Simulation summary

clean amorphous InGaZnO$_4$ surface, surface Ga atom (bonded to 4 O, and to I of the adsorbate; 1.8 Å below the adsorbate-free surface's top heavy atom) beside intact adsorbed SiH2I2, 0.86 nm⁻² coverage; PBEsol ΔSCF on r2SCAN+rVV10 geometries (remark: its lab check passed, but had no case like this; one small patch, and a learned potential made the glass; its calibration, in a metal, may not carry over; at best metastable, as a reacted form is lower); core-level Ga 2p3/2 binding energy (from the vacuum level of the adsorbate-free surface, calibrated to one measured line): 1122.62 eV